formula  space group  method  formation energy [eV per atom]
Y4As2Se3  C2/m  r2SCAN+rVV10  -2.02